InGaZnO4 in the amorphous state, O atom (neighbours Ga at 1.83 Å (which has 4 O), Ga at 1.87 Å (4 O), In at 2.17 Å (6 O)), no defects, quench #7, broadening = 1 eV, energy calibrated to expt. ZnO peak by LAK with a full core hole on r²SCAN geometries (remark: such values missed their lab check; a learned potential made the glass) => O K-edge onset energy (σ = 0.25 Mb) 532.34 eV, O K-edge XAS centroid (528–548 eV) 538.78 eV, O K-edge XAS peak position (1st of 3 peaks) 534.9 eV, hν at the 2nd of 3 O K-edge absorption maxima 541.6 eV, O K-edge XANES peak position (peak 3 of 3) 545.5 eV